| Compound | Space group | Functional | Result |
|---|---|---|---|
| Pt₆Ba₂SiAs | R-3m, rhombohedral | r²SCAN | zz component of the Ba electric-field-gradient tensor in its principal axis system -6.98 ×10²¹ V/m²; ηQ(Ba) 0.00; magnitude of the Ba quadrupole coupling constant 39.8 MHz; position of the highest-frequency peak in the barium NQR spectrum 19.9 MHz; zz component of the Si electric-field-gradient tensor in its principal axis system -4.09 ×10²¹ V/m²; ηQ(Si) 0.00 |
| Ag₂Pd₄La | I4/mmm, tetragonal | r²SCAN | dNN(Ag–Ag) 2.72 Å; dNN(Pd–Pd) 2.74 Å; La–Pd nearest-neighbor distance 2.91 Å |
| GaZn₃ | Pm-3m, cubic | r²SCAN | Zn-3d N(EF) per eV per Zn atom 0.011; Ga-4s N(EF) per eV per Ga atom 0.066; Ga-4p N(EF) per eV per Ga atom 0.39 |
| Cu₃Sc₃Sb₄ | I-43d, cubic | r²SCAN | electron effective mass mn* (density of states) 0.56 m₀; electron effective density of states (Nc) at 300 K 1.1e+19 per cm³; energy separation between the two lowest conduction bands 0.00 eV; hole mass 1.1 m₀; density of states effective mass of holes 4.9 m₀; Nv at 300 K 2.7e+20 per cm³ |
| U₂CeK₃Te₆ | C2/m, monoclinic | r2SCAN+rVV10 | electron effective mass mn* (density of states) 5.4 m₀; electron effective density of states (Nc) at 300 K 3.1e+20 per cm³; energy of the next same-spin conduction band above the lowest conduction band 0.00 eV; hole mass 4.0 m₀; density of states effective mass of holes 4.6 m₀; Nv at 300 K 2.4e+20 per cm³ |
| β′-RuTa | - | r²SCAN | formation energy -0.35 eV atom⁻¹ |
| Rb2Cd2PoO6 | C2/m | r²SCAN | formation energy -1.28 eV atom⁻¹ |
| C17H8Br2O3 | C2/c | r2SCAN+rVV10 | number of electrons in occupied 2p states per C atom 2.6; mean energy of the filled carbon 2p states measured from the valence band edge -4.95 eV; number of electrons in occupied 1s states per H atom 0.7; mean energy of the filled hydrogen 1s states measured from the valence band edge -6.14 eV; number of electrons in occupied 2p states per O atom 4.3; mean energy of the filled oxygen 2p states measured from the valence band edge -4.67 eV |
| RhWNb₆ | I4/mmm, tetragonal | r²SCAN | Drude plasma frequency 5.40 eV; square root of the mean-square Fermi velocity 5.44 ×10⁵ m/s; interconnect figure of merit ρλ 10.3 ×10⁻¹⁶ Ω m²; ħω_p,min 4.30 eV; highest plasma frequency ωp in any direction 5.87 eV; figure of merit ρλ along the optimal transport axis 8.65 ×10⁻¹⁶ Ω m² |
| MoPdSr₂O₆ | C2/m, monoclinic | r²SCAN | formation energy -2.32 eV atom⁻¹ |
| InSr₂TeO₆ | P2₁/c, monoclinic | r²SCAN | calculated E_gap 0.00 eV |
| Pb₂LiSbS₄ | Imma, orthorhombic | r²SCAN | ε1 at 633 nm 18; imaginary permittivity ε″ at 633 nm 17 |
| TaSr₂N₃ | Cmcm, orthorhombic | r²SCAN | average Bader charge of Sr 1.47 e; average Bader charge of Ta 2.40 e; average Bader charge of N -1.78 e |
| Ca5YAu6 | Immm | r²SCAN | spectral reflectance R(λ) at 450 nm 43 %; spectral reflectance R(λ) at 550 nm 38 %; spectral reflectance R(λ) at 633 nm 69 %; spectral reflectance R(λ) at 650 nm 72 % |
| In₁₃Ag₉Sr₄ | P-6m2, hexagonal | r²SCAN | average Bader charge of Sr 1.41 e; average Bader charge of Ag -0.68 e; average Bader charge of In 0.03 e |
| LaPbRbCl₆ | P-31c, trigonal | r2SCAN+rVV10 | elastic constant C11 29.5 GPa; elastic constant C12 20.8 GPa; elastic constant C13 11.5 GPa; elastic constant C33 12.5 GPa; elastic constant C44 5.8 GPa; elastic constant C15 2.7 GPa |
| RbNa₂Fe₃P₄O₁₄Cl | C2/c, monoclinic | r2SCAN+U | elastic constant C46 -5.0 GPa |
| In₃Mo₄Ti₂C₃ | C2/c, monoclinic | r²SCAN | number of electrons in occupied 3d states per Ti atom 2.9; titanium 3d band centre (filled states only, Fermi level at zero) -2.68 eV; number of electrons in occupied 4d states per Mo atom 5.2; molybdenum 4d band centre (filled states only, Fermi level at zero) -3.26 eV; number of electrons in occupied 5s states per In atom 1.1; indium 5s band centre (filled states only, Fermi level at zero) -6.14 eV |
| ScCaRbBr₆ | P-31c, trigonal | r2SCAN+rVV10 | number of electrons in occupied 4p states per Rb atom 6.0; mean energy of the filled rubidium 4p states measured from the valence band edge -8.75 eV; number of electrons in occupied 3d states per Sc atom 1.5; number of electrons in occupied 4p states per Br atom 5.6; mean energy of the filled bromine 4p states measured from the valence band edge -1.04 eV |
| GaCu₂Ni₉ | P4/mmm, tetragonal | r²SCAN | average Bader charge of Ni -0.06 e; average Bader charge of Cu 0.05 e; average Bader charge of Ga 0.45 e |
| BiPd₆Sr₂P | Pmmn, orthorhombic | r²SCAN | number of electrons in occupied 4d states per Pd atom 9.4; palladium 4d band centre (filled states only, Fermi level at zero) -2.86 eV; number of electrons in occupied 6s states per Bi atom 1.7; bismuth 6s band centre (filled states only, Fermi level at zero) -11.60 eV; number of electrons in occupied 6p states per Bi atom 3.8; bismuth 6p band centre (filled states only, Fermi level at zero) -3.07 eV |
| WNbSrBaO₆ | F-43m, cubic | HSE06 | calculated E_gap 0.24 eV |
| NiCo₂La₂ | C2/m, monoclinic | r²SCAN | zz component of the Co electric-field-gradient tensor in its principal axis system -2.93 ×10²¹ V/m²; ηQ(Co) 0.88; magnitude of the Co quadrupole coupling constant 29.8 MHz; position of the highest-frequency peak in the cobalt NQR spectrum 5.86 MHz |
| CuHgSe₂O₆ | P2₁/c, monoclinic | r²SCAN | Se–O nearest-neighbor distance 1.70 Å; Cu–O nearest-neighbor distance 1.92 Å; Hg–O nearest-neighbor distance 2.22 Å |
| Ag₄MgCa₂Sr | R-3m, rhombohedral | r²SCAN | imaginary part of the interband dielectric function at 0.5 eV 92; imaginary part of the interband dielectric function at 0.75 eV 57; imaginary part of the interband dielectric function at 1 eV 35; imaginary part of the interband dielectric function at 1.25 eV 22; imaginary part of the interband dielectric function at 1.5 eV 16; imaginary part of the interband dielectric function at 2 eV 10 |
| double perovskite TaCrSr₂O₆ | - | r2SCAN+U | net magnetic moment μ 0.00 μB per atom |
| Np₂ScCs₃Se₆ | C2/m, monoclinic | r2SCAN+rVV10 | net magnetization 0.24 T |
| Zn₂Ru₂P | P4/mbm, tetragonal | r²SCAN | calculated E_gap 0.00 eV |
| CrPt8 | I4/mmm | r²SCAN | Fermi-level density of states 1.48 per eV per atom |
| Cu2MgIn2S5 | Cm | HSE06 | calculated E_gap 1.26 eV |
| Pb₂Zn₃P₂O₁₄Te₂ | P2₁/c, monoclinic | r²SCAN | formation energy -1.77 eV atom⁻¹ |
| Rb3AcBi2Se6 | C2/m | r2SCAN+rVV10 | energy separation ΔE to the next valence band 0.00 eV |